Computed values

We ran LDA on a substitutional Pb impurity at the Tl site (Pb_Tl) in SrTl₂O₂ [R3̄m, rhombohedral] (on 1 of 14 sublattice sites) (remark: doubtful: it includes the strain energy of another functional's geometry) and found that its substitution energy is 0.37 eV. When a substitutional vanadium impurity at the Ti site (12-fold site) in TiW [R3, rhombohedral] (on 1 of 16 sublattice sites) is calculated with PBEsol, the density of states within about 0.4 eV of the Fermi level is 1.099 states/eV per atom. We ran PET-MAD-S 1.6 (machine-learned potential) on LaRh₂Zn₅(010) [Immm, orthorhombic] (11.2 Å thick film) and found that its surface energy is 1.11 J/m2. We ran rMS-RPBEl on Rb substituting for Ra in RaAs3 [C2/m] (1 in 8) and found that its density of states within about 0.4 eV of the Fermi level is 0.125 states/eV per atom. We ran LDA on gallium orthotantalate(110) [I4₁md, tetragonal] (11.6 Å thick film) and found that its electron affinity is 5.69 eV. We ran PBEsol on a neutral Mg-site vacancy (V_Mg) in Ca₂MgNi₂ [P4/mbm, tetragonal] (30 atoms/cell) and found that its density of states within about 0.4 eV of the Fermi level is 0.644 states/eV per atom. When a two-dimensional (2D) nanosheet of Tl₂HfSe₃ [P2₁/m, monoclinic] (1 ML) is calculated with HSE06, the calculated band gap is 1.41 eV. We ran PBEsol on IrBiSb [P2₁/c, monoclinic] and found that its shear modulus (Hill average) is 63.64 GPa, its Young's modulus (Hill average) is 161.6 GPa, its Poisson's ratio (Hill average) is 0.269, its longitudinal speed of sound in a polycrystal is 4.029 km/s, its transverse speed of sound in a polycrystal is 2.263 km/s and its elastic Debye temperature is 262.5 K. We ran r2SCAN on a substitutional Ag impurity at the Ru site (Ag_Ru) in RuRh₅Ni₂ [I4/mmm, tetragonal] (on 1 of 4 sublattice sites) and found that its lattice constant a is 5.317 Å, its lattice constant c is 7.489 Å, its mean distance from the doped site to its 12 nearest neighbours is 2.709 Å and its change in volume per atom is 0.627 %. We ran PET-MAD-S 1.6 (machine-learned potential) on a neutral Ca vacancy (site 1 of 2) in Ca3Pt4Ga4 [I-42m] (33-atom cell, from the pure elements) and found that its formation energy is 2.50 eV. We ran PBEsol on MnNi₂Zn(110) [Fm3̄m, cubic] (8.0 Å thick film) and found that its surface energy is 1.98 J/m2. We ran LDA on a substitutional S impurity at the B site (S_B) in dichromium boride [I4/mcm, tetragonal] (on 1 of 8 sublattice sites) (remark: doubtful: it includes the strain energy of another functional's geometry) and found that its substitution energy is 0.58 eV. When V₆Pd₃Ni₂Ag [C2/m, monoclinic] is calculated with PBEsol, the volume is 13.1 Å³/atom. We ran v2-sregTM on ZrCo₂Al [Fm3̄m, cubic] and found that its density of states within about 0.4 eV of the Fermi level is 0.410 states/eV per atom, its spin polarisation near the Fermi level is 82.10 % and its largest spin moment on one atom is 0.678 μB. When Bi substituting for Co in Heusler FeCo2Ge [Fm-3m] (1 in 16) is calculated with r2SCAN, the substitution energy is 6.25 eV. When MgCd₇Se₆Te₂ [C2, monoclinic] is calculated with r2SCAN, the lattice constant a is 13.89 Å, the lattice constant b is 6.216 Å and the lattice constant c is 12.41 Å. We ran PBEsol on Hf substituting for Zn in Cu2ZnGeTe4 [I-4] (1 in 4) (remark: doubtful) and found that its net spin moment of the cell is 0.370 μB and its largest spin moment on one atom is 0.115 μB. We ran PET-MAD-S 1.6 (machine-learned potential) on Cu substituting for Sn in SnZrNb2S8 [P3m1] (1 in 4) (remark: doubtful: it includes the strain energy of another functional's geometry) and found that its substitution energy is 2.40 eV. We ran r2SCAN on Mg₃Pb₄Se₇(110) [C2/m, monoclinic] (8.0 Å thick film) and found that its electron affinity is 3.04 eV. We ran HSE06 on the (010) surface of W4Mo2C3 [Cm] (4.5 Å film) and found that its density of states within about 0.2 eV of the Fermi level is 0.530 states/eV per atom. We ran r2SCAN on a neutral Mg-site vacancy (V_Mg) in MgNbPd₆ [P4/mmm, tetragonal] (32 atoms/cell) and found that its density of states within about 0.4 eV of the Fermi level is 0.633 states/eV per atom. We ran PBEsol on BaCuTeO₆(112̄0) [P312, trigonal] (5.1 Å thick film) and found that its surface energy is 0.83 J/m2. We ran HSE06 on a neutral Sc vacancy (3-fold site) in Sc4P3Te [P63/mmc] (48-atom cell, from the pure elements) (remark: doubtful: it includes the strain energy of another functional's geometry) and found that its formation energy is 3.74 eV. When Ga substituting for Zn in Rh2ZnSn4 [R-3m] (1 in 4) is calculated with HSE06, the substitution energy is -0.25 eV.